First-principles data

* orthorhombic Sr2ThO4 in Pbam, orthorhombic: PBEsol surface energy weighted by Wulff facet area fractions 0.89 J m-2, surface area fraction of the dominant form on the equilibrium crystal shape 32 %, flatness of the Wulff construction 1.03, elongation of the equilibrium crystal habit 1.032, sphericity Ψ of the equilibrium particle shape 0.93, ΔE_f (5 nm particle) -3.153 eV/atom
* rhombohedral Ti8C5 in R-3m, rhombohedral: PBEsol surface energy weighted by Wulff facet area fractions 2.28 J m-2, surface area fraction of the dominant form on the equilibrium crystal shape 87 %, flatness of the Wulff construction 1.1, elongation of the equilibrium crystal habit 1, sphericity Ψ of the equilibrium particle shape 0.85, ΔE_f (5 nm particle) -0.557 eV/atom
* hexagonal CrNi6Sn in P-6m2, hexagonal: r2SCAN surface energy weighted by Wulff facet area fractions 1.84 J m-2, surface area fraction of the dominant form on the equilibrium crystal shape 29 %, flatness of the Wulff construction 1, elongation of the equilibrium crystal habit 1.03, sphericity Ψ of the equilibrium particle shape 0.95, ΔE_f (5 nm particle) 0.167 eV/atom
* Sr2Y2O5 in Cmcm: r2SCAN surface energy weighted by Wulff facet area fractions 1.02 J m-2, surface area fraction of the dominant form on the equilibrium crystal shape 45 %, flatness of the Wulff construction 1.06, elongation of the equilibrium crystal habit 1.098, sphericity Ψ of the equilibrium particle shape 0.90, ΔE_f (5 nm particle) -3.308 eV/atom